Calculated properties

r²SCAN+U gives NaLiMn2Fe4(PO4)6 in P1 an OH adsorption free energy of 1.66 eV. vdW-DF-cx gives Nb2PtTe6 in #162 a mass density of 7.92 g/cm^3, an E_hull (compound itself excluded from the hull) of 192 meV atom⁻¹ and an electronic density of states at the Fermi level N(E_F) of 0.86 per eV per atom.